Simulation summary

Calculations on Ni9Al6Si10 (Imm2) with r2SCAN yield a mean atomic volume of 13 A^3/atom.